First-principles data

K2HgO2 (potassium mercury oxide) [I4/mmm, #139] by DFT-r2SCAN → calculated minimum direct energy gap 2.576 eV